First-principles data

a shorted capacitor of tetragonal (P4mm) PbTiO3 (001) between Pt(001) electrodes, 17 cation planes thick, ending in PbO, fcc Pt strained to fit the film, abrupt single-domain model, with Sr in place of all the outermost cations at its top interface, polarized toward the top interface, at the interface that the polarization points away from
functional: r2SCAN+rVV10
remark: not checked against measurements
surface density of contacts between the film's O and the electrode's Pt: 6.6 per nm²
length of the shortest contact between oxygen in the film and platinum in the electrode: 2.03 Å
average O–Pt contact length (O in the film, Pt in the electrode): 2.03 Å
surface density of contacts between the film's Pb and the electrode's Pt: 6.6 per nm²
length of the shortest contact between lead in the film and platinum in the electrode: 2.73 Å
average Pb–Pt contact length (Pb in the film, Pt in the electrode): 2.73 Å